- the reaction Al(CH3CH(CH2)CH3)(CH3O)* → Al(CH3O)* + CH3CH(CH2)CH3* on Al-terminated D023-ZrAl3(110): optB88-vdW//rev-vdW-DF2 (remark: this method puts whole depositions too far uphill) reaction energy at infinite separation of the adsorbed species 0.76 eV
- reaction N2H4* → 2 NH2* on Ru(0001) precovered with 1.3 chd per nm², 1.59 nm² cell, chd: 1,3-cyclohexadiene: rev-vdW-DF2 (remark: not checked against measurements; the search may have missed a lower arrangement of the layer) reaction energy at infinite separation of the adsorbed species -1.77 eV
- the reaction CH3OH* → CH3O* + H* on Rh(211) precovered with 1.7 (MeCp) per nm², 1.78 nm² cell: r²SCAN+rVV10//rev-vdW-DF2 (remark: not checked against measurements; the layer has a lower arrangement that the search missed; the slab's lower magnetic state isn't used) reaction energy at infinite separation of the adsorbed species -0.58 eV
- SiHF* dissociation to SiF* and H* on NiSi(010) with mixed Ni/Si termination (indexed with b < a < c): rev-vdW-DF2 (remark: not checked against measurements) reaction energy at infinite separation of the adsorbed species -0.30 eV
- reaction Ni(CH2CHCH2)(Cp)* + H* → Ni(CH2CHCH2)* + CpH* on Al-terminated Ni2Al3(10-11): r²SCAN+rVV10//rev-vdW-DF2 (remark: this method puts whole depositions too far uphill) reaction energy at infinite separation of the adsorbed species -2.77 eV
- conversion of surface-bound BH₃ to surface-bound BH₂ and one H adatom on Ir(111) with acac preadsorbed at an areal density of 1.9 nm⁻², 1.61 nm² cell, acac: acetylacetonate: RPBE//rev-vdW-DF2 (remark: not checked against measurements) reaction energy at infinite separation of the adsorbed species -0.05 eV
- Si(100)-(2×1) surface with every surface dimer terminated by one Cl per atom, etch step (*Si)2(*SiCl)SiCl + F(g) → (*Si)2SiClF + *SiCl• (F• breaking the Si-Si dimer bond), 1.18 nm² cell: HSE06-D3(BJ)//r²SCAN+rVV10 with a ωB97M-V cluster correction (remark: not checked against measurements) energy change from the separated reactants to the product -3.68 eV
- elementary step CH₃OH* → CH₂OH* + H* on O-covered Mo(110) with 10.7 preadsorbed O atoms per nm², 1.12 nm² cell: RPBE//rev-vdW-DF2 (remark: not checked against measurements; the layer rearranges into a lower form than its reference; the layer has a lower arrangement that the search missed) reaction energy at infinite separation of the adsorbed species 0.37 eV
- surface reaction Al(C₂H₅)₃* → Al(C₂H₅)₂* + C₂H₅* on θ-phase CuAl₂(101) (Al/Cu termination): optB88-vdW//rev-vdW-DF2 (remark: this method puts whole depositions too far uphill) reaction energy at infinite separation of the adsorbed species -0.31 eV